| Formula | Case | Functional | Remark | Shortest adsorbate–surface F–La distance [Å] | Maximum change in S–F bond length upon adsorption [Å] |
|---|---|---|---|---|---|
| SF6* on hexagonal La2O3(0001) hydroxylated to 10.0 OH per nm² | adsorbed as the whole molecule, 0.83 per square nanometre | r²SCAN+rVV10 | one of several forms of this termination; the surface is metastable, as it has a lower form; at best metastable, as a reacted form is lower in r2SCAN+rVV10 | 3.15 | 0.005 |